Computed values

r2SCAN run on hexagonal HgN2W (P63/mmc, #194), (0001) surface plane finished: surface energy = 0.22 J/m²